Simulation summary

| compound | symmetry | system | method | remark | substitution energy [eV] |
|---|---|---|---|---|---|
| rubidium lutetium fluoride Rb3LuF6 | C2/m, #12 | Br substitutional on F (Br(F)) (3-fold site), 1-in-18 replacement | HSE06 | - | 2.38 |
| elpasolite TiNaRb2F6 | - | Cl substitutional on F (Cl(F)), 1-in-24 replacement | PBEsol | - | 2.31 |
| Mn3Fe3Ni intermetallic | R3m, #160 | Ru substitutional on Fe (Ru(Fe)) (next to 6 Fe, 5 Mn and 3 Ni), 1-in-12 replacement | PET-OMat-S (machine-learned potential) | - | 0.22 |
| Cu3Au-type Ir3V | - | Sb substitutional on vanadium (Sb(V)), 1-in-8 replacement | optB88-vdW | doubtful: it includes the strain energy of another functional's geometry | 3.25 |
| Zr6AuGa intermetallic | Pm-3, #200 | Si substitutional on Ga (Si(Ga)), 1-in-4 replacement | PBEsol | - | -0.43 |
| TaMoSi | P-62m | Sb substituting for Si (6-fold site), 1 in 9 | optB88-vdW | doubtful: it includes the strain energy of another functional's geometry | 3.63 |
| chalcopyrite CdGeAs2 | - | Zn substitutional on Cd (Zn(Cd)), 1-in-10 replacement | r2SCAN+rVV10 | - | -0.21 |
| palladium platinum antimonide PdPt2Sb2 | R-3m, #166 | In substitutional on Sb (In(Sb)), 1-in-14 replacement | rev-vdW-DF2 | doubtful: it includes the strain energy of another functional's geometry | 0.04 |
| Ni3PdGeSi3 | R3, #146 | Zn substitutional on Pd (Zn(Pd)), 1-in-4 replacement | HSE06 | doubtful: it includes the strain energy of another functional's geometry | 2.51 |
| spinel Ga2ZnO4 | Fd-3m, #227 | Hf substitutional on Ga (Hf(Ga)), 1-in-8 replacement | PBEsol | - | -1.92 |
| L12 Pt3Mn | - | Pb substitutional on Mn (Pb(Mn)), 1-in-8 replacement | r2SCAN | doubtful | 1.94 |
| Ti2La2SiO9 | C2/m, #12 | Mn substitutional on Ti (Mn(Ti)) (site 1 of 2), 1-in-4 replacement | r2SCAN+rVV10 | doubtful: it includes the strain energy of another functional's geometry | 3.67 |
| monoclinic NbAlO4 | - | Ta substitutional on Al (Ta(Al)), 1-in-6 replacement | OFR2 | doubtful: it includes the strain energy of another functional's geometry | 2.44 |
| anti-NiAs-type NbN | - | Cu substitutional on Nb (Cu(Nb)), 1-in-18 replacement | HSE06 | - | 3.84 |
| Ga3In4As3Sb4 | P1, #1 | Te substitutional on As (Te(As)) (next to 4 In), 1-in-6 replacement | TM | doubtful: it includes the strain energy of another functional's geometry | 0.33 |
| Al6NAsSb4 | C2 | Se substituting for Sb (site 1 of 4), 1 in 16 | r2SCAN+SOC | doubtful: it includes the strain energy of another functional's geometry | -1.22 |
| Ga2In2BAs5 | I-4m2, #119 | P substitutional on As (P(As)) (next to 4 Ga), 1-in-25 replacement | PET-MAD-S 1.6 (machine-learned potential) | - | -0.13 |
| RbKAuSb | Amm2 | Te substituting for Sb (10-fold site), 1 in 8 | r2SCAN+D3(BJ) | - | -0.09 |
| Ni5Si3 | P63/mcm | Al substituting for Ni (8-fold site), 1 in 20 | r2SCAN-L | doubtful: it includes the strain energy of another functional's geometry | 1.22 |
| scheelite-type BaMoO4 | I41/a | Si substituting for O, 1 in 16 | LDA | doubtful: it includes the strain energy of another functional's geometry | 7.28 |
| zirconium nickel phosphide Zr2Ni2P3 | P-1, #2 | Pd substitutional on Ni (Pd(Ni)) (site 1 of 2), 1-in-8 replacement | r2SCAN | - | 0.50 |
| IrPt4Pd3 intermetallic | C2/m, #12 | Zn substitutional on Pd (Zn(Pd)) (next to 4 Pd and 8 Pt), 1-in-12 replacement | HSE06 | doubtful: it includes the strain energy of another functional's geometry | -1.74 |
| La2Au3Cu intermetallic | Pmm2, #25 | Pt substitutional on Au (Pt(Au)) (next to 3 Au), 1-in-12 replacement | PBEsol | - | -0.29 |
| bixbyite In2O3 | Ia-3, #206 | Sr substitutional on In (Sr(In)) (site 2 of 2), 1-in-16 replacement | PBEsol | - | -0.17 |